Simulation summary

With rev-vdW-DF2, we obtain for H2O* → OH* + H* on acac-precovered Rh(111) (1.9 acac/nm²) (1.57 nm² cell, acac: acetylacetonate) (remark: this method missed its lab check on clean surfaces' barriers) an activation barrier from the adsorbed reactant of 1.01 eV and a reverse activation barrier from the separately adsorbed products of 0.79 eV.
With optB88-vdW//rev-vdW-DF2, we obtain for CH2C(O)CHCHCHCH(a) → CH2C(O)CHCHCHC(a) + H(a) on the Pt(111) facet (remark: the same calculation in rev-vdW-DF2 missed its lab check) an activation barrier from the adsorbed reactant of 0.93 eV.
Calculations on splitting of chemisorbed AlCl3 into adsorbed AlCl2 and a chlorine adatom on Al-terminated Ni2Al3(10-11) with rev-vdW-DF2 (remark: this method missed its lab check) yield an activation barrier from the adsorbed reactant of 0.48 eV and an energy of the transition state relative to the gas-phase reactant of -2.08 eV.
With RPBE//rev-vdW-DF2, we obtain for the elementary step Al(C2H5)2F* → Al(C2H5)F* + C2H5* on RuAl(110) with mixed Al/Ru termination an activation barrier from the adsorbed reactant of 0.01 eV and an energy of the transition state relative to the gas-phase reactant of -0.63 eV.